amorphous SiO2 with 4.1 OH per nm², trihydrido(trimethylamine)aluminium adsorbed, 1.45 nm² cell
functional: r2SCAN+rVV10
remark: not checked against measurements; one patch of a glass that a learned potential made; the slab has a lower form
E_ads of the molecule (negative = bound): -1.17 eV

clean Pt(111), H2O adsorbed on a full inhibitor layer of acetylacetone (enol) (bound by Hacac → C5H7O2* + ½ H2; 2.4 per nm²), 1.67 nm² cell
functional: rev-vdW-DF2//r2SCAN+rVV10
remark: r2SCAN+rVV10 missed its lab check on layers' densities and losses
E_ads of the molecule (negative = bound): -0.33 eV

bare Ru(0001), bis(ethylcyclopentadienyl)ruthenium adsorbed on a full inhibitor layer of butyltrihydroxysilane (bound by Si(nBu)(OH)3 → SiC4H11O3* + ½ H2; 5.1 per nm²), less one molecule per cell,, 1.57 nm² cell
functional: rev-vdW-DF2//r2SCAN+rVV10
remark: not checked against measurements; the reference layer relaxed to a lower form
E_ads of the molecule (negative = bound): -0.53 eV

Si(100)(2×1) saturated with one NH₂/H pair per dimer (all NH₂ on one side of the row), (cyclopentadienyl)tris(dimethylamido)hafnium adsorbed, 1.18 nm² cell
functional: r2SCAN+rVV10
remark: not checked against measurements
E_ads of the molecule (negative = bound): -0.77 eV

amorphous Al2O3 with 7.2 OH per nm², trimethylindium adsorbed on a full inhibitor layer of (dimethylamino)trimethylsilane (bound by SiMe3(NMe2) + H* → SiC3H9* + C2H7N; 2.7 per nm²), 1.11 nm² cell
functional: ωB97M-V//r2SCAN+rVV10
remark: not checked against measurements; one patch of a glass that a learned potential made; the slab has a lower form
E_ads of the molecule (negative = bound): -0.71 eV

clean W(110), methoxo(methyl)bis(methylcyclopentadienyl)hafnium adsorbed on a full inhibitor layer of butanethiol (bound by BuSH → C4H9S* + ½ H2; 6.1 per nm²), less one molecule per cell,, 1.48 nm² cell
functional: optB88-vdW//r2SCAN+rVV10
remark: not checked against measurements; the reference layer relaxed to a lower form
E_ads of the molecule (negative = bound): -0.97 eV

hydroxylated hexagonal La₂O₃(0001) (10.0 OH/nm²), MoOCl4 adsorbed, 1.20 nm² cell
functional: rev-vdW-DF2//r2SCAN+rVV10
remark: not checked against measurements; includes a surface proton's move; the adsorbed molecule has a nearly broken bond; the slab has a lower form; the surface has many forms, and lower ones may exist
E_ads of the molecule (negative = bound): -3.00 eV

disordered RuO2 layer on Ru(0001), with 3.8 OH per nm² (a model of ruthenium's native oxide), tricarbonyl(trimethylenemethane)ruthenium adsorbed on a full inhibitor layer of pyridine (bound by pyridine → pyridine*; 1.9 per nm²), 1.57 nm² cell
functional: optB88-vdW//r2SCAN+rVV10
remark: not checked against measurements; its electronic state is in doubt; one patch of a glass that a learned potential made; the reference layer relaxed to a lower form
E_ads of the molecule (negative = bound): -1.20 eV

clean Mo(110), MoCl5 adsorbed on a full inhibitor layer of iodoethane (bound by EtI → C2H5* + I*; 2.6 per nm²), 1.54 nm² cell
functional: rev-vdW-DF2//r2SCAN+rVV10
remark: not checked against measurements; the inhibitors move aside, over an unknown barrier
E_ads of the molecule (negative = bound): -3.84 eV

bare TiN(100) surface, Mo(CO)6 adsorbed on a full inhibitor layer of iodoethane (bound by EtI → C2H5* + I*; 1.7 per nm²), 1.78 nm² cell
functional: optB88-vdW//r2SCAN+rVV10
remark: not checked against measurements; its electronic state is in doubt
E_ads of the molecule (negative = bound): -1.34 eV

amorphous HfO₂ with 6.7×10¹⁴ OH/cm², Hf(NO3)4 adsorbed on a full inhibitor layer of (dimethylamino)trimethylsilane (bound by SiMe3(NMe2) + H* → SiC3H9* + C2H7N; 2.5 per nm²), 1.19 nm² cell
functional: optB88-vdW//r2SCAN+rVV10
remark: not checked against measurements; it binds more strongly between the inhibitors; one patch of a glass that a learned potential made
E_ads of the molecule (negative = bound): -0.86 eV

hydroxylated monoclinic ZrO2(-111), with 4.5 bridging OH per nm², carrying the product of O-H* + Ru(PhEt)(Et-chd) → O-Ru(PhEt)(Et-chd·H)*, H2 adsorbed, 1.33 nm² cell
functional: rev-vdW-DF2//r2SCAN+rVV10
remark: not checked against measurements
E_ads of the molecule (negative = bound): -0.19 eV